When CCHCCHCO adsorbed on Ir(111) is calculated with rev-vdW-DF2, the shortest bond from adsorbate C to surface Ir is 1.97 Å, the longest C-C bond length within the adsorbate is 1.51 Å, the C-H bond length within the adsorbate is 1.10 Å and the C-O bond length within the adsorbate is 1.21 Å.